Computed values

Calculations on Mg2CdSb2 (P3m1, trigonal) with r2SCAN yield a magnetic moment of 0.0 μB/atom.

With r²SCAN+rVV10, we obtain for CsCuCdS2 (C2221) a magnetic moment of 0.0 μB/atom.